Calculated properties

the arsenic vacancy near the interface between Al<sub>2</sub>O<sub>3</sub> and In-terminated InAs(001) (2.0 Å into the InAs from interface 1, the upper cation-terminated (001) face of InAs against Al2O3) was studied in HSE06 (remark: one site in one model; shallow levels aren't counted; a nearby site is lower; a lower state of another sort isn't counted; includes a wider rearrangement of the stack; the defect moves or rebonds away from this site), where its stable charge state q at E<sub>F</sub> = E<sub>V</sub> (InAs) equals 3 e and its stable charge state for the Fermi level at the InAs conduction band minimum equals 1 e.